Simulation summary

Formula & System & Functional & Remark & Result \\
\hline
methylated amorphous SiO2 with 2.8 Si-CH3/nm² and 1.4 OH/nm² (model of SiOCH) & reaction O-H* + SiH3Cl → O-SiH3* + HCl, 1.45 nm² cell, gas at 10 Pa & transition-state theory on r²SCAN+rVV10 & this method missed its lab check on sticking probabilities; one patch of a glass that a learned potential made; the slab may have a lower form & Ea(from adsorbed state, 250 °C) in the Arrhenius rate law 1.00 eV; log10 A (s⁻¹), reaction from the adsorbed state, 250 °C 11.5; log10 of the forward rate constant from the adsorbed state (s⁻¹) at 250 °C 1.8; log10 of the reverse rate constant in s⁻¹ at 250 °C 0.9; log10 of the reaction probability at 250 °C -10.4 \\
clean TiN(100) surface & reaction WCl5 → WCl4* + Cl* at a full inhibitor layer of acetylacetone (enol) (bound by Hacac → C5H7O2* + ½ H2; 3.4 per nm²), less one molecule per cell,, 1.78 nm² cell, gas at 10 Pa & transition-state theory on r²SCAN+rVV10 & not checked against measurements; from a constrained structure, not a true saddle; with estimated vibrations & Ea(from adsorbed state, 400 °C) in the Arrhenius rate law 0.06 eV; log10 A (s⁻¹), reaction from the adsorbed state, 400 °C 13.2; log10 of the forward rate constant from the adsorbed state (s⁻¹) at 400 °C 12.7; log10 of the reverse rate constant in s⁻¹ at 400 °C 1.6; log10 of the reaction probability at 400 °C 0.0 \\
Cu2O(100) with a bridging OH density of 5.6 nm⁻², as a model of the native oxide on Cu & reaction O-H* + WF6 → O-WF5* + HF, 1.43 nm² cell, gas at 10 Pa & transition-state theory on HSE06-D3(BJ)//r²SCAN+rVV10 & r2SCAN+rVV10 missed its lab check on sticking probabilities & Ea(from adsorbed state, 250 °C) in the Arrhenius rate law 0.66 eV; log10 of the forward rate constant from the adsorbed state (s⁻¹) at 250 °C 6.6; log10 of the reverse rate constant in s⁻¹ at 250 °C -2.6; log10 of the reaction probability at 250 °C -4.9 \\
m-ZrO2(-111) hydroxylated with 4.5 bridging OH nm⁻² & reaction O-[C3H9Si]* + MoO2Cl2 → O-MoO2Cl* + [C3H9Si]Cl at a full inhibitor layer of (dimethylamino)trimethylsilane (bound by SiMe3(NMe2) + H* → SiC3H9* + C2H7N; 3.0 per nm²), 1.33 nm² cell, gas at 10 Pa & transition-state theory on optB88-vdW//r²SCAN+rVV10 & not checked against measurements; from a constrained structure, not a true saddle; the top may be a constrained point on the way into the layer; with estimated vibrations & Ea(from adsorbed state, 400 °C) in the Arrhenius rate law 1.01 eV; log10 of the forward rate constant from the adsorbed state (s⁻¹) at 400 °C 3.4; log10 of the reverse rate constant in s⁻¹ at 400 °C -0.2; log10 of the reaction probability at 400 °C -11.2 \\
β-Si3N4(0001) with 6.0 OH and 6.0 NH per nm² & reaction O-H* + Hf(OiPr)4 → O-Hf(OiPr)3* + iPrOH (Hf(OiPr)4 = tetraisopropoxohafnium), 1.50 nm² cell, gas at 10 Pa & transition-state theory on HSE06-D3(BJ)//r²SCAN+rVV10 & r2SCAN+rVV10 missed its lab check on sticking probabilities; the slab has a lower form & Ea(from adsorbed state, 250 °C) in the Arrhenius rate law 0.33 eV; log10 of the forward rate constant from the adsorbed state (s⁻¹) at 250 °C 9.6; log10 of the reverse rate constant in s⁻¹ at 250 °C 10.3; log10 of the reaction probability at 250 °C 0.0 \\
Mo (110), bare & reaction HfCl4 → HfCl3* + Cl*, 1.12 nm² cell, gas at 10 Pa & transition-state theory on rev-vdW-DF2//r²SCAN+rVV10 & this method missed its lab check on sticking probabilities; an unconfirmed saddle; with estimated vibrations & Ea(from adsorbed state, 250 °C) in the Arrhenius rate law 0.08 eV; log10 of the forward rate constant from the adsorbed state (s⁻¹) at 250 °C 12.3; log10(r_fwd / s⁻¹) per site at 250 °C, reverse reaction neglected 4.1 \\
amorphous HfO2 with 6.7×10¹⁴ OH/cm² & reaction C4H10N* + H2O → BuNH2 + OH* at a full inhibitor layer of butylamine (bound by BuNH2 + OH* → C4H10N* + H2O; 4.2 per nm²), 1.19 nm² cell, gas at 10 Pa & transition-state theory on ωB97M-V//r²SCAN+rVV10 & r2SCAN+rVV10 missed its lab check on layers' densities and losses; a higher saddle may lie on the way; a lower path may exist; an unconfirmed saddle; one patch of a glass that a learned potential made; with estimated vibrations & Ea(from adsorbed state, 250 °C) in the Arrhenius rate law 1.10 eV; log10 of the forward rate constant from the adsorbed state (s⁻¹) at 250 °C 5.1; log10 of the reverse rate constant in s⁻¹ at 250 °C 6.2; log10 of the reaction probability at 250 °C -5.3 \\
Ru (0001), bare & reaction Ru(EtCp)(dmpd) → C14H19Ru* + H* (by C-H scission; Ru(EtCp)(dmpd) = (2,4-dimethylpentadienyl)(ethylcyclopentadienyl)ruthenium) at a full inhibitor layer of butanal (bound by butanal → C4H7O* + ½ H2; 3.8 per nm²), 1.57 nm² cell, gas at 10 Pa & transition-state theory on optB88-vdW//r²SCAN+rVV10 & not checked against measurements; with estimated vibrations & Ea(from adsorbed state, 250 °C) in the Arrhenius rate law 1.18 eV; log10 of the forward rate constant from the adsorbed state (s⁻¹) at 250 °C 2.6; log10 of the reverse rate constant in s⁻¹ at 250 °C 11.8; log10 of the reaction probability at 250 °C -9.2 \\
adsorbate-free amorphous Al2O3 & reaction MoOCl4 → MoOCl3* + Cl*, 1.11 nm² cell, gas at 10 Pa & transition-state theory on r²SCAN+rVV10 & this method missed its lab check on sticking probabilities; one patch of a glass that a learned potential made; the adsorbed molecule has a nearly broken bond & Ea(from adsorbed state, 250 °C) in the Arrhenius rate law 0.95 eV; log10 A (s⁻¹), reaction from the adsorbed state, 250 °C 12.9; log10 of the forward rate constant from the adsorbed state (s⁻¹) at 250 °C 3.8 \\
W (110), bare & reaction Hf(NEtMe)4 → C12H31HfN4* + H* (by C-H scission; Hf(NEtMe)4 = tetrakis(ethylmethylamido)hafnium) at a full inhibitor layer of acetylacetone (enol) (bound by Hacac → C5H7O2* + ½ H2; 2.7 per nm²), less one molecule per cell,, 1.48 nm² cell, gas at 10 Pa & transition-state theory on optB88-vdW//r²SCAN+rVV10 & not checked against measurements; an unconfirmed saddle; with estimated vibrations & Ea(from adsorbed state, 250 °C) in the Arrhenius rate law 0.55 eV; log10 of the forward rate constant from the adsorbed state (s⁻¹) at 250 °C 4.1; log10 of the reaction probability at 250 °C -5.6 \\
bare Cu(111) & reaction Ru(EtCp)2 → C14H17Ru* + H* (by C-H scission; Ru(EtCp)2 = bis(ethylcyclopentadienyl)ruthenium) at a full inhibitor layer of HCOOH (bound by HCOOH → CHO2* + ½ H2; 6.7 per nm²), less one molecule per cell,, 1.48 nm² cell, gas at 10 Pa & transition-state theory on rev-vdW-DF2//r²SCAN+rVV10 & not checked against measurements; an unconfirmed saddle; with estimated vibrations & Ea(from adsorbed state, 250 °C) in the Arrhenius rate law 1.70 eV; log10 of the forward rate constant from the adsorbed state (s⁻¹) at 250 °C -2.5; log10 of the reverse rate constant in s⁻¹ at 250 °C 11.0; log10 of the reaction probability at 250 °C -13.7 \\
AlN(0001) with 75% of the surface Al atoms bearing NH2 and 25% bearing NH3 & reaction N-H* + HfCp(NMe2)3 → N-Hf(C5H5)(NMe2)2* + HNMe2 (HfCp(NMe2)3 = (cyclopentadienyl)tris(dimethylamido)hafnium), 1.00 nm² cell, gas at 10 Pa & transition-state theory on optB88-vdW//r²SCAN+rVV10 & r2SCAN+rVV10 missed its lab check on sticking probabilities; an upper limit; the polar slab has an unscreened field; the product isn't quite the equation's & Ea(from adsorbed state, 250 °C) in the Arrhenius rate law 2.08 eV; log10 of the forward rate constant from the adsorbed state (s⁻¹) at 250 °C -9.1; log10 of the reaction probability at 250 °C -19.7 \\